HSE gives AlRhF6 [R-3] (+3% uniaxial strain along [1-100]) a calculated bandgap energy of 4.31 eV.
r²SCAN gives K<sub>5</sub>InO<sub>2</sub>S [P4/mmm, tetragonal] a cell volume per atom of 28.9 Å³/atom.
HSEsol gives Fe<sub>2</sub>Pd<sub>3</sub>Zn [P4/mmm, tetragonal] a cell volume per atom of 13.7 Å³/atom.
GGA-PBEsol predicts that Ag<sub>4</sub>TiTe<sub>4</sub> [I-42m, tetragonal] (remark: without LO-TO splitting) has a highest phonon wavenumber at q = 0 (without LO–TO splitting) of 245 1/cm.
r²SCAN predicts that ThSi2-type YSi<sub>2</sub> (-1.5% (110) biaxial strain) has a frequency of the lowest Γ-point optical mode (negative values denote imaginary frequencies) of 108.5 1/cm.
TM predicts that FePdCu<sub>2</sub> [P4mm, tetragonal] has a near-Fermi-level density of states (DOS, window half-width ≈ 0.2 eV) of 0.576 states/eV per atom, a Fermi-surface average of v<sub>F</sub> of 4.499 10⁵ m/s, a spin polarisation near the Fermi level of -44.83 % and a maximum site-projected spin moment of 2.897 μ_B.
DFT-LDA gives orthorhombic GeS [Pnma] (+1.6% uniaxial strain along [001]) (remark: doubtful: it relaxed to a cell whose proportions differ from the given one's by over 8%) a frequency of the lowest Γ-point optical mode (negative values denote imaginary frequencies) of 55.04 1/cm.
r²SCAN gives Pt₄VMnTa₂ [#65] a near-Fermi-level density of states (DOS, window half-width ≈ 0.4 eV) of 0.653 states/eV per atom, a spin polarisation near the Fermi level of -14.05 %, a largest normal-mode wavenumber at the simulation cell's Brillouin-zone center of 260.1 1/cm, a maximum site-projected spin moment of 3.509 μ_B and an enthalpy of mixing ΔH<sub>mix</sub> from the I4/mmm end members TaMnPt<sub>2</sub> and TaVPt<sub>2</sub> of 17.29 meV per atom.
r²SCAN predicts that CaHe<sub>2</sub>HfF<sub>6</sub> [Fm-3m, cubic] has a cell volume per atom of 15.4 Å³/atom.
SCAN0 gives TlCu2InCl6 [R-3] (at 1 GPa) a calculated minimum direct band gap of 4.039 eV.
SevenNet-0 (machine-learned potential) gives In<sub>2</sub>Sc<sub>5</sub>TiAg<sub>4</sub> [I4/mmm, tetragonal] (remark: doubtful: it relaxed to a cell whose proportions differ from the given one's by over 8%) a G<sub>H</sub> of 13.20 GPa, an isotropic Young's modulus in the Voigt–Reuss–Hill (VRH) scheme of 37.52 GPa, a largest normal-mode wavenumber at the simulation cell's Brillouin-zone center of 223.6 1/cm, an enthalpy of mixing ΔH<sub>mix</sub> from the P4/mmm end members InSc<sub>3</sub>Ag<sub>2</sub> and InTi<sub>3</sub>Ag<sub>2</sub> of 8.115 meV per atom, a polycrystalline Poisson's ratio ν (Hill average) of 0.421 and a polycrystalline P-wave velocity of 3.940 km s⁻¹.
SevenNet-0+D3(BJ) (machine-learned potential) predicts that Cd<sub>4</sub>Hg<sub>2</sub>Se<sub>2</sub>Te<sub>3</sub>S [C2, monoclinic] has a cell volume per atom of 31.2 Å³/atom.
DD-r²SCANH gives Hf₃SrBaS₈ [#8] a calculated bandgap energy of 3.07 eV.
GFN1-xTB (tight binding) predicts that Al<sub>4</sub>NAs<sub>3</sub> [Amm2, orthorhombic] (+3% (010) biaxial strain, out-of-plane dimension fixed) (remark: doubtful: it relaxed to a cell whose proportions differ from the given one's by over 8%; without LO-TO splitting) has a highest phonon wavenumber at q = 0 (without LO–TO splitting) of 433 1/cm.
HSE predicts that SrIrCuZn [R3m, rhombohedral] has a frequency of the lowest Γ-point optical mode (negative values denote imaginary frequencies) of 65.80 1/cm.
OFR2 predicts that CoPtCu [Imm2] has a near-Fermi-level density of states (DOS, window half-width ≈ 0.2 eV) of 0.976 states/eV per atom, a Fermi-surface average of v<sub>F</sub> of 2.957 10⁵ m/s, a spin polarisation near the Fermi level of -67.31 % and a maximum site-projected spin moment of 1.852 μ_B.
r²SCAN predicts that Ca<sub>3</sub>GeO<sub>5</sub> [P-43m, cubic] (constrained to the Sr<sub>3</sub>GeO<sub>5</sub> lattice) (remark: without LO-TO splitting) has a highest phonon wavenumber at q = 0 (without LO–TO splitting) of 707 1/cm.
r²SCAN predicts that CsAgBr<sub>2</sub> [R-3m, rhombohedral] has a static k value of 8.8.
r²SCAN gives Ge5SSe2Te2 [R3m] (+2% biaxial strain in the (0001) plane, other dimensions held) a frequency of the lowest Γ-point optical mode (negative values denote imaginary frequencies) of 30.28 1/cm.
HSE06+BSE gives MgGa2HfO6 [R3] a 589 nm refractive index with excitonic contributions included of 2.097.
r²SCAN gives SrCaZnAs<sub>2</sub> [Cmc2<sub>1</sub>, orthorhombic] (+1.6% (100) biaxial strain) (remark: without LO-TO splitting) a highest phonon wavenumber at q = 0 (without LO–TO splitting) of 249 1/cm.
r²SCAN predicts that ordered In<sub>0.75</sub>Al<sub>0.25</sub>As [R3m, rhombohedral] (+0.8% uniaxial deformation along [11-20]) has a lattice parameter c of 41.56 Å, a volumetric mass density of 5.137 g cm⁻³, a nearest-neighbor distance averaged over all atoms of 2.569 Å, a min. In–1NN distance of 2.619 Å, a longest In–neighbour distance in the first coordination sphere of 2.656 Å and an avg. transverse strain ε<sub>T</sub> of -0.213 %.
mBEEF gives ordered MgS<sub>0.25</sub>Se<sub>0.5</sub>Te<sub>0.25</sub> [P-4m2, tetragonal] a cell volume per atom of 26.9 Å³/atom.
optB88-vdW predicts that ordered Cs<sub>2</sub>Si<sub>0.5</sub>Ge<sub>0.5</sub>S<sub>3</sub> [Cm, monoclinic] (remark: doubtful) has an orientationally averaged effective hole mass (harmonic average) of 1.901 mₑ.
vdW-DF-C09 predicts that P<sub>2</sub>Te<sub>2</sub>S [R-3m, rhombohedral] has a ΔE<sub>f</sub> of -0.05 eV atom⁻¹.
MACE-MPA-0 (machine-learned potential) predicts that Sc<sub>2</sub>GeS [P6<sub>3</sub>/mmc, hexagonal] has a G<sub>H</sub> of 36.99 GPa, an isotropic Young's modulus in the Voigt–Reuss–Hill (VRH) scheme of 94.12 GPa, a C<sub>11</sub> of 91.57 GPa, a C<sub>12</sub> of 41.36 GPa, a C<sub>13</sub> of 57.07 GPa and a C<sub>33</sub> of 155.6 GPa.
EAM (force field) gives CuAl<sub>5</sub> [C2/m, monoclinic] a largest normal-mode wavenumber at the simulation cell's Brillouin-zone center of 312.6 1/cm.
SevenNet-0 (machine-learned potential) gives CdNiC2O6 [R-3] (remark: without LO-TO splitting) a highest phonon wavenumber at q = 0 (without LO–TO splitting) of 1346 1/cm.
PET-OMAD-S+D3(BJ) (machine-learned potential) predicts that InGaSSe [P3m1] (+1.5% biaxial strain in the (0001) plane) has a cell volume per atom of 23.8 Å³/atom.
HSE predicts that ordered In<sub>0.25</sub>Al<sub>0.75</sub>As<sub>0.25</sub>Sb<sub>0.75</sub> [Cm, monoclinic] (+1% (001) biaxial strain) has a calculated minimum direct band gap of 0.994 eV, a strain energy of 1.825 meV per atom and an average in-plane stress (tensile positive) of 1.001 GPa.
PET-OMAD-S (machine-learned potential) gives AgZnGaS3 [Cm] a ΔE<sub>f</sub> of -0.61 eV atom⁻¹.
r²SCAN+D3(BJ) predicts that ThK₂I₅Br [#8] has a ΔE<sub>f</sub> of -1.86 eV atom⁻¹.